DFT results

compound  symmetry  theory  result
K₄Au₂Te  Cmmm  r²SCAN  volumetric mass density 4.25 g cm⁻³; cohesive energy 2.44 eV/atom
CaCrF₆  R-3  r2SCAN+U  volumetric mass density 2.99 g cm⁻³; decomposition energy (negative if stable) -31 meV per atom